{"compound": "gas-phase ion-pair dissociation e⁻ + TeHBr → TeH⁺ + Br⁻ + e⁻", "method": "PBE0-D3(BJ)//ωB97X-D3(BJ)", "remark": "not checked against measurements", "E_th (thermochemical, 0 K) [eV]": 7.89}
{"compound": "vanadium disilicide (VSi2)", "space_group": "P6_222", "system": "isolated 0.21 nm thick (0001) slab, thickness 1 ML, temperature 300 K, current direction [10-10]", "method": "PBEsol on rescaled r2SCAN geometries", "remark": "not checked against measurements", "G_ball/W [G₀/nm]": 3.25, "ballistic conductance normalised to cross-sectional area [×10¹⁵ S/m²]": 1.20, "area-normalized ballistic conductance relative to bulk": 2.82, "σ/σ_bulk (same constant τ)": 8.59, "majority-spin fraction of the ballistic conductance [%]": 49}
{"compound": "dissociative electron ionisation of isolated FeCl(CO) (products: FeCl, CO⁺, 2 e⁻)", "method": "CCSD(T)//ωB97X-D3(BJ)", "remark": "not checked against measurements; a ground state's spin is unsure", "E_th (thermochemical, 0 K) [eV]": 15.56}
{"compound": "gas-phase reaction Rh(OAc)3 + H2 → RhH(OAc)2 + AcOH", "method": "CCSD(T)//PBE0-D3(BJ)", "remark": "not checked against measurements", "heat of reaction at 298 K (ΔH, negative if exothermic) [kJ/mol]": 18.0}
{"compound": "initially bare rutile TiO2(110), after adsorbing 5.2 HCl per nm²", "system": "1.15 nm² cell", "method": "r2SCAN+rVV10", "remark": "a rebuilt layer, which a real surface needn't reach; sensitive to the slab's thickness", "mean Bader charge before modification of surface Ti bonded to 1 Cl of the added atoms [e]": 2.33, "post-modification mean Bader charge of surface Ti bound to 1 added Cl [e]": 2.32, "mean Ti–O back-bond length before modification, for back bonds that stay intact, surface Ti bonded to 1 of the added Cl [Å]": 1.961, "mean Ti–O back-bond length after modification, intact back bonds of surface Ti bonded to 1 added Cl [Å]": 1.951}
{"compound": "amorphous In-Ga-Zn-O (In:Ga:Zn = 1:1:4)", "system": "In atom (with a share of the trapped electrons; neighbours O at 2.17, 2.20, 2.23, 2.27 and 2.57 Å; nearest metal Ga at 2.82 Å; 1.77 Å from the defect) at an O vacancy (charge 0; the missing O was bonded to 1 In, 1 Ga and 1 Zn; nearest metals Ga at 1.4 Å, In at 1.8 Å, Zn at 2.5 Å, In at 3.5 Å and In at 3.5 Å)", "method": "r²SCAN", "remark": "such values missed their lab check, which had only other elements; a learned potential made the glass", "¹¹⁵In quadrupolar coupling constant C_Q [MHz]": -104, "asymmetry parameter of the nuclear quadrupole interaction": 0.85}
{"compound": "CuAl(310)", "space_group": "C2/m", "system": "outer planes as cut: Al/Cu/Cu/Al2 at depths of 0.0/0.2/0.5/0.9 Å, axes: 12.1 × 4.1 × 6.9 Å", "method": "rev-vdW-DF2", "remark": "not checked against measurements", "specific surface energy (at mid-range chemical potentials) [J m⁻²]": 1.59, "specific surface energy (Al-poor limit) [J m⁻²]": 1.60, "specific surface energy (Al-rich limit) [J m⁻²]": 1.58}
{"compound": "organosilicate glass (SiCOH) with one methyl group to three Si (modelled as Si30C10O55H30)", "system": "one HCl molecule, at one cell's lowest site, centred 2.85 Å from the nearest atom of the undisturbed glass, closest contact H to O 1.98 Å", "method": "r2SCAN on r2SCAN+rVV10 geometries", "remark": "not checked against measurements; the glass is a bond-switching model", "E_sol (vs. free gas, < 0 if bound) [eV]": -0.22}
{"compound": "gaseous IrF(CO)⁺", "system": "doublet, cation of: carbonylfluoroiridium", "method": "ωB97X-D3(BJ)", "zero-point energy correction [eV]": 0.284}
{"compound": "bare Ru(0001)", "system": "reaction HfCp(NMe2)3 → Hf(C5H5)(NMe2)2* + NMe2* (HfCp(NMe2)3 = (cyclopentadienyl)tris(dimethylamido)hafnium) at a full inhibitor layer of acetylacetone (enol) (bound by Hacac → C5H7O2* + ½ H2; 2.5 per nm²), less one molecule per cell,, 1.57 nm² cell, gas at 10 Pa", "method": "transition-state theory on r2SCAN+rVV10", "remark": "not checked against measurements; from a constrained structure, not a true saddle; the product can fall back, so it assumes a further step that takes 1 s; with estimated vibrations", "log10(net TOF / s⁻¹) at 150 °C, without competing reactions": -20.0, "log10(net TOF / s⁻¹) at 250 °C, without competing reactions": -20.1, "log10(net TOF / s⁻¹) at 350 °C, without competing reactions": -20.2}
{"compound": "the reaction C2H2* + O* → CHC* + OH* on Mo(321)", "method": "r2SCAN+rVV10//rev-vdW-DF2", "remark": "not checked against measurements", "ΔE_rxn (species adsorbed separately) [eV]": 0.48}
{"compound": "silicon nitride wet-etch step in which water, aided by NH3, cleaves the Si-N bond of the model cluster Si(OH)3-NHSiH3 in aqueous solution", "system": "3 added explicit waters, c(etchant) = 1 mol/L, along the associative path", "method": "ωB97M-V/SMD//B3LYP-D4", "remark": "this method missed its lab check; the change with temperature is unreliable; ωB97M-V's Si-N barriers are far below those from measured etch rates", "effective activation Gibbs energy at 80 °C (maximum rise above the lowest preceding minimum, reactants included) [kJ/mol]": 71.1, "decadic logarithm of the Eyring–Polanyi rate per bond in s⁻¹ at 80 °C with etchant at 1 mol dm⁻³": 2.3}
{"compound": "amorphous Al2O3 with 7.2 OH per 100 Å² of surface", "system": "reaction benzaldehyde → benzaldehyde* (bound by its C and its O), cell footprint 1.11 nm²", "method": "r2SCAN+rVV10", "remark": "one patch of a glass that a learned potential made; the slab has a lower form", "q_B(reacting Al, TS) from Bader charge analysis [e]": 2.60, "q_B(reacting C, TS) from Bader charge analysis [e]": 1.01}
{"compound": "zinc-blende boron monophosphide", "system": "Sb_B center, q = +1, S = 1/2, n_def = 1 × 10²⁰ cm⁻³, no scattering by free electrons or holes", "method": "HSE06 (partly with r2SCAN force constants) + T-matrix and Boltzmann transport", "remark": "the same calculation in r2SCAN missed its lab check on dopants that give free carriers; leaves out scattering by the defect's spin or reorientation; from a small supercell, whose images affect the defect strongly", "κ_L at 200 K [W m-1 K-1]": 193, "κ_L at 400 K [W m-1 K-1]": 117, "κ_L at 600 K [W m-1 K-1]": 90.4}
{"compound": "IrSi thermal ALD (substrate: Si-terminated IrSi(011), axes: b < a < c, first pulse: Ir(Me-amd)(CO)2, second pulse: Si3H8)", "system": "doses: 10 Pa for 2 s then 100 Pa for 10 s, with 5 s purges, Me-amd: N,N'-dimethylacetamidinate", "method": "a mean-field microkinetic model on optB88-vdW//rev-vdW-DF2 (worse than guessing on published processes)", "remark": "this model missed its lab check; growth from the precursor alone may be false; the precursor already loosens a ligand as it lands; the model has no sink for the precursor's carbon, so any that stays limits growth; unlimited, CVD-like growth from an endless supply of gas, off the film's composition, with solid C favoured", "net Ir atom uptake per ALD cycle at 400 °C [atoms/nm²]": 13000, "net Si atom uptake per ALD cycle at 400 °C [atoms/nm²]": 22000}
{"compound": "H-covered Si(110)", "system": "reaction GeCl2(g) + H* → GeHCl2* (insertion in a surface bond) at a surface Si atom, 1.25 nm² cell", "method": "transition-state theory on r2SCAN+rVV10", "remark": "not checked against measurements", "common logarithm of the barrier-crossing frequency per free site, in s⁻¹, from the gas at 1 Torr and 400 °C": -4.5, "common logarithm of the barrier-crossing frequency per free site, in s⁻¹, from the gas at 1 Torr and 600 °C": -3.1, "common logarithm of the barrier-crossing frequency per free site, in s⁻¹, from the gas at 1 Torr and 800 °C": -2.1, "common logarithm of the barrier-crossing frequency per free site, in s⁻¹, from the gas at 1 Torr and 1000 °C": -1.5, "log₁₀ of the first-order rate constant for reaction from the adsorbed state, in s⁻¹, at 400 °C": 3.2, "log₁₀ of the first-order rate constant for reaction from the adsorbed state, in s⁻¹, at 600 °C": 5.3}
{"compound": "aqueous-phase reaction between H2O and Ga(OH)2(PH2)(H2O) forming PH3 and Ga(OH)3(H2O)", "system": "1 mol dm⁻³ in pure water, undissociated forms, no explicit solvent", "method": "ωB97M-V/SMD//B3LYP-D4", "remark": "checked against only a few measurements", "Δ_rG(25 °C) [kJ/mol]": -19.5, "ΔE_elec of reaction [kJ/mol]": -0.2}
{"compound": "a Ga dangling bond (backed by three N) with added OH near the interface of Al2SiO5 on GaN(0001)", "system": "0.8 Å into the GaN from interface 1, the Ga face, (0001), of GaN against Al2SiO5", "method": "r²SCAN", "remark": "one site in one model; shallow levels aren't counted; a lower structure may be missing; the passivant also bonds to other atoms", "stable charge state for E_F from E_V to E_C in GaN [e]": 0.00}
{"compound": "GaP", "space_group": "F-43m", "system": "cleavage on the (110) plane, cut between atomic planes 1.93 Å apart, with Ga and P outermost on both sides", "method": "r2SCAN+rVV10 on r2SCAN geometries", "remark": "not checked against measurements", "relaxed cleavage energy (sum over both faces, 1×1 cell) [J m⁻²]": 2.12, "unrelaxed cleavage energy (total for both faces) [J m⁻²]": 3.24, "σ_max of the rigid traction–separation curve (estimated at the r²SCAN peak position) [GPa]": 20.5}
{"compound": "α-Ga2O3", "space_group": "R-3c", "system": "Al on Ga's site, neutral, 1e20 defects/cm³, averaged over directions", "method": "r2SCAN + T-matrix and Boltzmann transport", "remark": "this method missed its lab check", "lattice thermal conductivity suppression (1 − κ_L/κ_L,0) at room temperature [%]": 2.8, "defect-induced thermal resistivity at room temperature [m K/kW]": 1.7}
{"compound": "amorphous In-Ga-Zn-O (In:Ga:Zn = 4:2:3)", "system": "Zn atom (bonded to 4 O; 2.38 Å from the defect) at interstitial H (charge -1; as H on metal; nearest metals In at 1.8 Å, In at 2.2 Å, Zn at 2.4 Å, In at 2.5 Å and In at 3.1 Å)", "method": "r²SCAN", "remark": "not checked against measurements; a learned potential made the glass; usually not the lowest form at this charge; without the cell's charged background, about 0.2 eV higher per unit of positive charge; with the core hole its sign may differ", "initial-state Zn 1s core-level binding energy shift relative to the Zn average in the defect-free film [eV]": 0.16, "defect-induced initial-state shift in the Zn 1s binding energy of the same atom [eV]": -0.16}
{"compound": "Ru/Si-terminated CsCl-structured RuSi(110) with adsorbed cyclo[CH(SiI3)CHCHCHCH]", "method": "detailed balance with unit sticking on rev-vdW-DF2", "remark": "this method missed its lab check on binding energies", "log10 of the rate constant for desorption in s⁻¹ at 200 °C": 3.6, "log10 of the rate constant for desorption in s⁻¹ at 300 °C": 6.4, "log10 of the rate constant for desorption in s⁻¹ at 400 °C": 8.3}
{"compound": "amorphous In-Ga mixed oxide with a molar In-to-Ga ratio of 1:5", "system": "O atom (neighbours Ga at 1.82 Å (which has 4 O), Ga at 1.88 Å (4 O), Ga at 2.04 Å (4 O); 2.3 Å from the defect) at an O vacancy (charge 0; the missing O was bonded to 3 Ga; nearest metals Ga at 1.5 Å, Ga at 1.6 Å, Ga at 2.2 Å, Ga at 3.5 Å and Ga at 3.9 Å)", "method": "LAK on r2SCAN geometries", "remark": "such values missed their lab check; a learned potential made the glass; the sign means little, as η is near 1", "¹⁷O C_Q [MHz]": -4.82, "asymmetry parameter of the nuclear quadrupole interaction": 0.93}
{"compound": "otherwise H-covered Si(001)-2×1", "system": "reaction Ge2H5* → GeH* + GeH4(g) (elimination from an adsorbed fragment; the group's GeH3 leaves with one of its own H atoms) at the two atoms of one dimer (Ge-Ge2H5 and Ge-H), 2.36 nm² cell", "method": "rev-vdW-DF2//r2SCAN+rVV10", "remark": "not checked against measurements; the saddle covers only part of the step", "activation energy from the start of the reaction path [eV]": 1.36, "reverse barrier relative to an intermediate state [eV]": 0.18, "overall barrier height, largest energy difference between any state and a later, higher one, counting desorption [eV]": 1.41}
{"compound": "the gas-phase dissociation SO(OH)2 → SO(OH) + OH", "system": "parent molecule: sulfurous acid", "method": "PBE0-D3(BJ)//ωB97X-D3(BJ)", "remark": "not checked against measurements", "bond dissociation energy (BDE) at 0 K [eV]": 3.03}
{"compound": "gaseous GaH2(NHMe)", "method": "PBE0-D3(BJ)", "coordination bond length Ga-H, central atom to ligand [Å]": 1.545, "coordination bond length Ga-N, central atom to ligand [Å]": 1.805, "partial charge on the central Ga from IAO population analysis [e]": 0.60, "q(Ga) of the central atom from Bader analysis [e]": 1.30}
{"compound": "a shorted capacitor of polar (Pca21) Hf0.5Zr0.5O2 (001) between Ta-ended TaN(111) electrodes", "system": "6 cation planes thick, ordered alloy, rock-salt TaN strained to fit the film, abrupt single-domain model, polarization counted from cubic fluorite", "method": "PBEsol on r2SCAN+rVV10 geometries", "remark": "the same calculation in r2SCAN+rVV10 missed its lab check; the film is so thin that its interfaces distort its middle; an electrode reconstructed; includes any change in the interface's bonding", "Φ_n(P away from electrode) − Φ_n(P toward electrode) [eV]": -0.52}
{"compound": "Si2N2O (amorphous)", "system": "reaction Si-O + H2O → Si-OH + H-O of one molecule with one Si-O bond, site selected as typical, Si–O distance 1.61 Å, first shell of 3 O and 1 N for the attacked Si and 2 Si for the leaving O, Si–O–Si = 122°", "method": "PBE0-D3(BJ) on r2SCAN+rVV10 geometries", "remark": "not checked against measurements; a learned potential made the glass", "reactant complex energy with respect to the isolated molecule and the empty glass [eV]": -0.12}
{"compound": "layered hexagonal (held flat) AlN with Be on 4.17% of the cation sites and Hf on 4.17% of the cation sites", "system": "stress-free, one quasi-random Al44Be2Hf2N48 cell", "method": "r2SCAN+rVV10", "remark": "not checked against measurements", "energy difference from the wurtzite phase, E − E_wurtzite [meV per formula unit]": 199.9}
{"compound": "otherwise clean Al0.5Ga0.5As(110)", "system": "reaction CH3* + H* → CH4(g) (recombinative desorption) at two bonded surface atoms (Ga-CH3 and As-H), 1.36 nm² cell", "method": "transition-state theory on RPBE//r2SCAN+rVV10", "remark": "r2SCAN+rVV10 missed its lab check on barriers; a higher saddle may lie on the way; one random arrangement of the alloy", "decadic logarithm of the kinetic constant for passing over the barrier, k in s⁻¹, at 400 °C": 2.3, "decadic logarithm of the kinetic constant for passing over the barrier, k in s⁻¹, at 550 °C": 4.2, "decadic logarithm of the kinetic constant for passing over the barrier, k in s⁻¹, at 700 °C": 5.6}
{"compound": "gas-phase reaction TaCl4(StBu) → TaCl4 + StBu", "method": "PBE0-D3(BJ)", "Ta-L bond length in the reactant (L = leaving ligand, bound through S) [Å]": 2.314, "total bond order to the leaving ligand (Wiberg-Mayer analysis)": 1.24, "relaxed force constant (1/compliance constant) of the scissile bond [N/m]": 217, "atoms-in-molecules (AIM) charge on the leaving ligand in the reactant [e]": -0.31, "bond snapping energy (electronic, unrelaxed fragments) [kJ/mol]": 359}
{"compound": "the gas-phase ion-pair formation e⁻ + ZnEt(NEtMe) → ZnEt⁻ + NEtMe⁺ (rearranged) + e⁻", "method": "PBE0-D3(BJ)//ωB97X-D3(BJ)", "remark": "not checked against measurements", "E_th (thermochemical, 0 K) [eV]": 7.36}